First-principles data

r²SCAN+rVV10 predicts that Cs3Tl2Cl9 (R-3c) has a hole mass (in the ab plane) of 1.8 m_e and a hole mass (along c) of 4.1 m_e.
r²SCAN+rVV10 gives Cm(NO3)(SO4)·3H2O (P21/m) a hole mass (along b) of 12 m_e.
DFT (r2SCAN) gives Na3MoO4F (Pnma) a hole mass (along a) of 1.9 m_e and a hole mass (along c) of 45 m_e.
DFT (r2SCAN) gives Li8IrO6 (R-3) a hole mass (in the ab plane) of 8.2 m_e and a hole mass (along c) of 20 m_e.